Simulation summary

## wurtzite AlN (P63mc), Hf on Al's site next to Mg on Al's site, charge -1, spin 1/2, about Cs symmetry, nucleus: N with 4 Al at 1.87 to 1.91 Å, 3.66 Å from the atom with the most spin, mean of 2 alike
r2SCAN on HSE06 geometries results
remark: in a test radical the isotropic part was over 25% off the all-electron value
isotropic ¹⁴N hfcc: 16.7 MHz
dipolar hyperfine coupling T of ¹⁴N (A∥ = A$_{iso}$ + 2T): 1.08 MHz

## α-GaN, complex of an In-on-Ga substitution and a Ca-on-Ga substitution ($\mathrm{In_{Ga}}$–$\mathrm{Ca_{Ga}}$), charge 0, spin 1/2, about C1 symmetry, nucleus: N with 3 Ga at 1.95 to 1.98 Å and 1 Ca at 2.26 Å, with the most spin
r2SCAN on HSE06 geometries results
remark: in a test radical the isotropic part was over 25% off the all-electron value
isotropic ¹⁴N hfcc: 42.7 MHz
dipolar hyperfine coupling T of ¹⁴N (A∥ = A$_{iso}$ + 2T): 30.2 MHz

## BN (F-43m), O on N's site next to a vacancy of B, charge +1, spin 3/2, about C3v symmetry, nucleus: N with 4 B at 1.56 to 1.57 Å, 2.41 Å from the atom with the most spin, mean of 6 alike
r2SCAN on HSE06 geometries results
remark: a state with opposed spins is lower; not HSE06's ground state; in a test radical the isotropic part was over 25% off the all-electron value
isotropic ¹⁴N hfcc: 2.94 MHz
dipolar hyperfine coupling T of ¹⁴N (A∥ = A$_{iso}$ + 2T): 1.14 MHz

## beta-Si$_3$N$_4$, complex of a Ti-on-Si substitution and a B-on-Si substitution ($\mathrm{Ti_{Si}}$–$\mathrm{B_{Si}}$), charge 0, spin 1/2, about Cs symmetry, nucleus: N with 1 B at 1.63 Å, 1 Si at 1.78 Å and 1 Ti at 1.96 Å, with the most spin
DD-PBE0 on HSE06 geometries results
isotropic ¹⁴N hfcc: 26.3 MHz
dipolar hyperfine coupling T of ¹⁴N (A∥ = A$_{iso}$ + 2T): 35.0 MHz
e²Qq/h (¹⁴N): 4.21 MHz
spin-up minus spin-down electron count in the atom's Voronoi cell: 0.720 electrons